PBEsol ΔSCF on r2SCAN+rVV10 geometries predicts that a surface In atom (bonded to 2 As, and to 2 O of the adsorbate; 0.7 Å below the adsorbate-free surface's top heavy atom) beside intact adsorbed RuO4 on bare In0.5Ga0.5As(110) (coverage 0.69 per nm²) (remark: its lab check passed, but had no case like this; the alloy is an ordered stand-in; a bond of the surface opens) has an In 3d5/2 chemical shift referenced to the substrate's own In 3d5/2 line of 0.39 eV. RPBE//rev-vdW-DF2 predicts that the surface reaction NH$_{3}$* + F* → NH$_{2}$* + HF* on an Si/Ti-terminated C54-TiSi$_{2}$(131) slab in the a < b < c axis setting has an activation barrier from reactants adsorbed at infinite separation of 1.88 eV.